Computed values

HfTiSi [P4/nmm] was studied in HISS, where its lowest optical phonon at the zone centre (negative if imaginary) equals 111.6 cm⁻¹.
MgZn2Te3 [C2221] was studied in PBEsol, where its lowest optical phonon at the zone centre (negative if imaginary) equals 46.99 cm⁻¹, its mean lattice thermal conductivity at 300 K equals 10.01 W/(m K) and its mean lattice thermal conductivity at 300 K with a single isotope of each element equals 10.30 W/(m K).
Within HISS, Cu2InGaS4 [I-4] is found to have a lowest optical phonon at the zone centre (negative if imaginary) of 78.56 cm⁻¹.
Within LDA, α-PbO (-1.5% biaxial strain parallel to (110)) is found to have a lowest optical phonon at the zone centre (negative if imaginary) of 86.81 cm⁻¹.
Within EAM (force field), PtAu3 [C2/m] (+1.2% biaxial strain parallel to (001)) is found to have a lowest optical phonon at the zone centre (negative if imaginary) of 43.34 cm⁻¹.
LuOs2Al2B [P4/mmm] was studied in r2SCAN, where its lowest optical phonon at the zone centre (negative if imaginary) equals 20.62 cm⁻¹.
Within HSE06, Rh2ZnAl [Fm-3m] (+2% [001] uniaxial strain, lateral dimensions fixed) is found to have a lowest optical phonon at the zone centre (negative if imaginary) of 192.2 cm⁻¹.
Within r2SCAN, Hg2CdTe3 [Imm2] is found to have a lowest optical phonon at the zone centre (negative if imaginary) of 20.60 cm⁻¹, a mean lattice thermal conductivity at 300 K of 1.000 W/(m K) and a mean lattice thermal conductivity at 300 K with a single isotope of each element of 1.002 W/(m K).
Al7P2As3Sb2 [R3m] was studied in PBEsol, where its lowest optical phonon at the zone centre (negative if imaginary) equals 35.41 cm⁻¹.
Within PET-OMAD-S (machine-learned potential), CaZn2Al2Se6 [P1] is found to have a lowest optical phonon at the zone centre (negative if imaginary) of 49.24 cm⁻¹.
Within PBEsol+D3, B4P2BiSb [P-4m2] is found to have a lowest optical phonon at the zone centre (negative if imaginary) of 88.69 cm⁻¹.
Within r2SCAN, Ca2Rh3As [R-3m] (-0.5% biaxial strain in the (0001) plane) is found to have a lowest optical phonon at the zone centre (negative if imaginary) of 93.59 cm⁻¹.
LaAuSi [P63mc] was studied in MACE-MPA-0 (machine-learned potential) (remark: doubtful), where its lowest optical phonon at the zone centre (negative if imaginary) equals 34.60 cm⁻¹.
Cs5F4Cl [C2/m] (sheared by +2.25% between the [100] and [010] axes) was studied in PBEsol, where its lowest optical phonon at the zone centre (negative if imaginary) equals 31.23 cm⁻¹, its mean electronic relative permittivity equals 2.463 and its long-wavelength refractive index (mean over directions) equals 1.570.
Within PBEsol, TiTa2V3N6 [P3m1] is found to have a lowest optical phonon at the zone centre (negative if imaginary) of 78.40 cm⁻¹, a resistivity from phonons at 300 K (in the basal plane) of 25.84 μΩ cm, a resistivity from phonons at 300 K (along c) of 230.8 μΩ cm, an electron-phonon coupling constant λ of 0.230 and an electrons' mean free path at 300 K of 11.82 nm.
In8P5Sb3 [Pm] was studied in PBEsol, where its lowest optical phonon at the zone centre (negative if imaginary) equals 24.03 cm⁻¹.